VRbCs2F6 (R-3m, no. 166) by HSE06 → calculated energy band gap 3.69 eV
Ta2NiCa2O8 (C2/c, no. 15) by r2SCAN+U → calculated energy band gap 3.70 eV
MnMg6S8 (Fm-3m, no. 225) by HSE06 → calculated energy band gap 1.34 eV
K2LaBiO4 (P2/m) by HSE06 → calculated energy band gap 2.89 eV
Ga2Cu7Ca3 (R-3m, no. 166) by r2SCAN → calculated energy band gap 0.00 eV
Cs2PtI4Br2 (I4/mmm) by HSE06 → calculated energy band gap 1.06 eV
Rh4Ni2Hf2C (I4/mmm, no. 139) by HSE06 → calculated energy band gap 0.00 eV
TbCsS2 (R-3m, no. 166) by HSE06 (remark: 4f levels left out) → calculated energy band gap 2.99 eV
PI3 (phosphorus triiodide) (P-31m, no. 162) by HSE06 → calculated energy band gap 2.27 eV
ThAm2O6 (P-3m1) by HSE06 → calculated energy band gap 1.30 eV
Bi3B6O14 (P1, no. 1) by HSE06 → calculated energy band gap 0.79 eV
AgSrBa2 (P4mm, no. 99) by r2SCAN → calculated energy band gap 0.00 eV
AgLa4LiO8 (Cmmm, no. 65) by HSE06 → calculated energy band gap 2.15 eV
HgLaRbSe3 (Cmcm, no. 63) by HSE06 → calculated energy band gap 2.24 eV
BaAs2 (Pc, no. 7) by GW (G0W0 from r2SCAN) → calculated energy band gap 0.92 eV
Pt3PdAg2S8 (P2/m, no. 10) by r2SCAN → calculated energy band gap 0.21 eV
RbAgZn2Cl6 (C2/c) by r2SCAN+rVV10 → calculated energy band gap 3.48 eV
Ba2OF2 (Ibam, no. 72) by HSE06 → calculated energy band gap 4.30 eV
Cs3TlTe2O8 (P-3m1) by HSE06 → calculated energy band gap 3.90 eV
ZrInLiBr6 (P-31c, no. 163) by HSE06 → calculated energy band gap 2.12 eV
CoCrSi (Pnma, no. 62) by HSE06 → calculated energy band gap 0.56 eV
NiZr4(PO4)6 (Pc) by HSE06 → calculated energy band gap 4.70 eV
PtPdBr5 (C2/m, no. 12) by r2SCAN+rVV10 → calculated energy band gap 0.00 eV
C16H12FeN8 (C2/c, no. 15) by HSE06 → calculated energy band gap 3.38 eV